DFT results

GGA-PBE predicts that LiMg₁₄Sn [Amm2, no. 38] has a DOS near EF (about ±0.4 eV) of 0.394 states/eV per atom. HSE06@PBE gives Cs₂ZnS₂ [Ibam, no. 72] (+4.5% (001) biaxial strain, out-of-plane dimension fixed) a calculated minimum direct energy gap of 3.810 eV. r²SCAN+rVV10 gives Ta2VP3 [P-6] an average volume per atom of 16.8 Å3/atom. GGA-PBEsol gives TaV₂MoSe₆ [R3, no. 146] (remark: doubtful) a magnetic moment of 0.27 μ_B/atom. GGA-PBEsol gives Pb₂ZrSnO₆ [Amm2, no. 38] (+2% (001) biaxial strain, out-of-plane dimension fixed) a mean NN distance of 2.155 Å, a minimum first-shell distance around Sn of 2.009 Å and a longest Sn bond length in the first coordination shell of 2.121 Å. MACE-MPA-0 (machine-learned potential) predicts that Pb₂ZrNbO₆ [Pmm2, no. 25] has an E_f of -2.33 eV/atom. r²SCAN predicts that Ir₃Co₇ [P3m1, no. 156] has an average volume per atom of 12.1 Å3/atom. HSE predicts that ordered K₀.₅Rb₀.₅AlGeO₄ [P3, no. 143] ((0001) plane strained biaxially by +1%) has a calculated minimum direct energy gap of 5.396 eV. optB88-vdW predicts that L12 MnPt₃ (AFM, alternating (110) planes) has a magnetic moment of 0.00 μ_B/atom. As measured, MnPt3 (Cu3Au type, Pm-3m) has a saturation moment per atom of 1.01 μB (0 K, ordered state). GGA-PBE predicts that LuAl₃O₆ [R3, no. 146] ((11-20) plane strained biaxially by +2.25%) has a unit-cell edge length c of 13.72 Å, a ρ_calc of 5.744 g cm⁻³, a mean NN distance of 1.925 Å, a minimum first-shell distance around Lu of 2.145 Å, a longest Lu bond length in the first coordination shell of 2.397 Å and an εzz (z normal to the (11-20) plane) of -1.580 %. SevenNet-0 (machine-learned potential) predicts that GeSi₂ [P-3m1, no. 164] ((0001) plane strained biaxially by +1%) has a strain energy per atom of 1.928 meV atom⁻¹ and a mean in-plane normal stress in the tension-positive convention of 1.424 GPa. r²SCAN predicts that PbHgF₃ [R3c, no. 161] has an average volume per atom of 17.4 Å3/atom.